Simulation summary

formula	symmetry	system	theory	remark	result	measured
WC-type NbN	P-6m2	(11-20) surface, 5.9 Å film	PBE	-	work function Φ 4.00 eV	NbN (phase not stated): work function 3.92 eV
Cd3SSe2(100) surface	#119	8.6-Å-thick slab	HSE06@PBE	-	calculated lowest direct bandgap 2.206 eV	-
wurtzite AlSb(11-20) surface	-	10.9-Å-thick slab	r²SCAN	-	E_vac − E_VBM 5.23 eV	AlSb (phase not stated): ionisation energy 5.22 eV (photothreshold)
FePtNi2(110) surface	#47	4.2-Å-thick slab	PBE	-	calculated bandgap energy 0.00 eV	-
Al2AsSb(11-20) surface	#156	4.2-Å-thick slab	PBE	-	E_vac − E_CBM 3.84 eV	-
BaSrRuO4	I4mm	-	LDA	-	volume 13.8 Å³ per atom	-
RbKH2	#166	-	r²SCAN	doubtful	harmonic mean of the directional hole effective masses 1.117 m_0	-
TiMoS2Se2	P3m1	neutral S-on-Se antisite (next to 3 Ti), 24-atom cell, from the pure elements	rVV10	-	defect formation energy -0.54 eV	-